Calculated properties

RPBE//rev-vdW-DF2 predicts that CH<sub>3</sub>CH<sub>2</sub>OH(a) → CH<sub>3</sub>CH<sub>2</sub>O(a) + H(a) on the Mo(110) surface with a preadsorbed chlorine density of 8.9 atoms/nm² (cell cross-section 1.12 nm^2) (remark: the layer rearranges into a higher form than its reference, and a lower one may exist) has an E<sub>a</sub> of the reverse step, with the products adsorbed apart as the reference of 1.03 eV.